Computed values

When CdGa4As4S in R3m is calculated with SCAN, the calculated smallest direct gap is 0.630 eV.
We ran SevenNet-l3i5 (machine-learned potential) on orthorhombic Al$_{2}$SiO$_{5}$ in Cmcm and found that its energy relative to the P-1 structure is 91.54 meV/atom.